the reaction Mo((CH3)3CN)(N(CH3)2)2* → Mo((CH3)3CN)(N(CH3)2)* + N(CH3)2* on Mo(321) was studied in rev-vdW-DF2 (remark: this method puts whole depositions too far uphill; a ligand is bound by another atom than usual), where its reaction energy at infinite separation of the adsorbed species equals -1.32 eV.